Calculated properties

formula & symmetry & system & theory & remark & common logarithm of the equilibrium I-to-host atom ratio in solid solution at 100 °C & common logarithm of the equilibrium I-to-host atom ratio in solid solution at 400 °C & common logarithm of the equilibrium I-to-host atom ratio in solid solution at 800 °C \\
\hline
Cu & Fm-3m, No. 225 & bound vacancy–iodine pair, vacancies in thermal equilibrium, HI and H2 partial pressures of 1 bar each, neglecting compound formation & r2SCAN meta-GGA & not checked against measurements & -46.6 & -28.1 & -19.5 \\
Ir & Fm-3m, No. 225 & I interstitial, in 1 bar HI + 1 bar H2, provided no compound precipitates & PBEsol on rescaled r2SCAN geometries & not checked against measurements; the small cell strains the interstitial, raising its energy & -178.5 & -101.7 & -66.0 \\